First-principles data

r2SCAN run on Cs5Au6 [P4/mmm] finished: εd of occupied Au states = -3.90 eV